First-principles data

[r2SCAN] Th3Si2S (103) surface (Immm): work function φ = 3.27 eV